Computed values

## ferroelectric orthorhombic HfO2, O-O pair (O_i–O_i), q = +2, 3-coordinate O site, point group C1
r²SCAN results
bond length O-O (the 3rd shortest at the defect): 1.479 Å
bond length O-O (the 2nd shortest at the defect): 1.465 Å
bond length O-O (the shortest at the defect): 1.461 Å
net spin moment: 0 μB